DFT results

Q: What does r²SCAN give for K3Na2LiTeO6 [Cc] (remark: signs depend on the cell's orientation)?
A: The piezoelectric strain constant d11 is -2.8 pC/N, the piezoelectric strain constant d12 is -0.3 pC/N, the piezoelectric strain constant d13 is 1.1 pC/N, the piezoelectric strain constant d15 is 1.2 pC/N, the piezoelectric strain constant d24 is -4.5 pC/N and the piezoelectric strain constant d26 is -7.0 pC/N.

Q: What does r2SCAN+rVV10 and r2SCAN give for Ba2GeTe4 [Ama2] (remark: signs depend on the cell's orientation)?
A: The piezoelectric strain constant d15 is -42.5 pC/N, the piezoelectric strain constant d24 is 16.9 pC/N, the piezoelectric strain constant d31 is -21.3 pC/N, the piezoelectric strain constant d32 is 2.3 pC/N and the piezoelectric strain constant d33 is 14.7 pC/N.

Task: estimate the r²SCAN result for ScAuGe [F-43m] (remark: signs depend on the cell's orientation).
Answer: piezoelectric strain constant d14 8.4 pC/N

Q: What does r2SCAN+rVV10 and r2SCAN give for GaSe2 [P1] (remark: signs depend on the cell's orientation)?
A: The piezoelectric strain constant d31 is -0.7 pC/N, the piezoelectric strain constant d32 is -14.7 pC/N, the piezoelectric strain constant d33 is -4.1 pC/N, the piezoelectric strain constant d34 is 0.0 pC/N, the piezoelectric strain constant d35 is -8.7 pC/N and the piezoelectric strain constant d36 is -20.8 pC/N.